First-principles data

At the r²SCAN+U level, RbMnFeF6 in F-43m shows a magnetization M of 0.00 Bohr magnetons per atom.